Calculations on an Nb(100) substrate with a pseudomorphic Al coating with rev-vdW-DF2 (remark: the same calculation in r2SCAN+rVV10 missed its lab check on wetting) yield an incremental formation energy per atom of layer 1 vs. unstrained bulk metal (negative values indicate wetting) of -1.24 eV, an incremental formation energy per atom of layer 2 vs. unstrained bulk metal of 0.19 eV, an incremental formation energy per atom of layer 3 vs. unstrained bulk metal of -0.11 eV, a change in surface free energy from the first ML at 0 K, with the metal chemical potential set to the bulk metal of -1.83 J/m², a first-layer binding energy per atom with respect to isolated gas-phase atoms (positive if bound) of 4.58 eV and a first-monolayer subsurface energy relative to the surface overlayer, per atom (negative if burial is favoured) of 1.21 eV.